First-principles data

- AuAl (P4/nmm), (110)-oriented surface, slab thickness = 10.0 Å: rMS-RPBEl density of states within about 0.2 eV of the Fermi level 0.241 states/eV per atom
- Sc2VC2 (C2/c): WC density of states within about 0.2 eV of the Fermi level 0.564 states/eV per atom
- HfZr2C3 (I4/mmm), (110)-oriented surface, slab thickness = 9.3 Å: MS-PBEl density of states within about 0.2 eV of the Fermi level 0.155 states/eV per atom
- Y2Ge5 (Pmmn), (100) surface, 9.7 Å film: DFT (r2SCAN) density of states within about 0.2 eV of the Fermi level 0.433 states/eV per atom
- CoAuAgSn2 (P3m1), (11-20)-oriented surface, slab thickness = 8.7 Å: DFT-PBEsol density of states within about 0.2 eV of the Fermi level 0.577 states/eV per atom, spin polarisation near the Fermi level -1.29 %, largest spin moment on one atom 0.224 μB
- MgHf4Zr5 (P4/mmm), (101) surface, 9.3 Å film: SOGGA density of states within about 0.2 eV of the Fermi level 1.468 states/eV per atom
- Y2Cu2O5 (C2/m): DFT (LDA) density of states within about 0.2 eV of the Fermi level 0.294 states/eV per atom
- Nb8Au (I4/mmm), (101) surface, 6.4 Å film: DFT-PBEsol density of states within about 0.2 eV of the Fermi level 1.154 states/eV per atom